[HSE06] substitutional P on the Si site with added H near the SiO₂/Si(001) interface, 7.8 Å into the Si from interface 1 (remark: one site in one model; the passivant doesn't stay bonded at the defect; not checked against measurements): defect passivation energy with chemical potentials set by H₂ molecules (Fermi energy at Si midgap, negative if exothermic) = 1.18 eV